SOGGA gives neutral antisite Fe on the Ge sublattice (Fe$_{\mathrm{Ge}}$) in Fe$_{2}$La$_{2}$GeSi (P4mm, #99) (calculated in a cell of 24 atoms) (remark: doubtful: the result may owe much to the strain of another method's geometry) a DOS within ~0.4 eV of E$_{F}$ of 1.229 states/eV per atom, a near-E$_{F}$ spin polarization of -30.52 %, a total spin magnetic moment of the cell of 10.83 μB and a highest spin magnetic moment among all atomic sites of 2.360 μB.
r²SCAN gives Co$_{2}$Cr$_{2}$V$_{3}$Ta (I4mm, #107) (remark: doubtful: the average over energy may be far from the value at the Fermi level itself, and can even change the other way) a DOS within ~0.4 eV of E$_{F}$ of 0.725 states/eV per atom.
r2SCAN+rVV10 predicts that MoVTi$_{2}$C$_{4}$ (R3m, #160) has a DOS within ~0.4 eV of E$_{F}$ of 0.411 states/eV per atom.
vdW-DF-cx predicts that Br on the S site (Br$_{\mathrm{S}}$) in 2H-niobium disulfide (with 2.78% bromine) (remark: doubtful: the cells may differ in a second way, such as a distortion that only some of them made, so their differences needn't come from the stated change) has a DOS within ~0.4 eV of E$_{F}$ of 0.650 states/eV per atom.
r²SCAN predicts that a Sb substitutional (Sb$_{\mathrm{W}}$) in tungsten (Im$\bar{3}$m, #229) (1-in-32 replacement) has a DOS within ~0.4 eV of E$_{F}$ of 0.444 states/eV per atom.
HSE12s predicts that Ga on the Sn site (Ga$_{\mathrm{Sn}}$) in Rh$_{3}$BSn (I4/mcm, #140) (1-in-6 replacement) has a DOS within ~0.4 eV of E$_{F}$ of 0.352 states/eV per atom.
BEEF-vdW gives neutral antisite Ti on the Zr sublattice (Ti$_{\mathrm{Zr}}$) in Fe$_{5}$Ti$_{4}$Zr (P4/mmm, #123) (calculated in a cell of 40 atoms) (remark: doubtful) a DOS within ~0.4 eV of E$_{F}$ of 0.579 states/eV per atom.
GGA-PBEsol predicts that Rh4Sn5 (Fmmm) has a DOS within ~0.4 eV of E$_{F}$ of 0.422 states/eV per atom.